{"formula": "tetragonal Cd₄SnS₅", "sg": "I4/mmm", "xc": "r2SCAN meta-GGA", "formation energy [eV/atom]": -0.64}
{"formula": "rhombohedral Hf₃RuC₂N₂", "sg": "R3̄m", "xc": "DFT (PBEsol)", "formation energy [eV/atom]": -1.10}
{"formula": "tetragonal CuSnSb₂", "sg": "I4̄2d", "xc": "PBEsol+D3(BJ)", "remark": "doubtful: it includes the strain energy of another functional's geometry", "formation energy [eV/atom]": 0.18}
{"formula": "Lu4AuCu2Ga", "sg": "R-3m", "xc": "r2SCAN+SOC", "formation energy [eV/atom]": -0.55}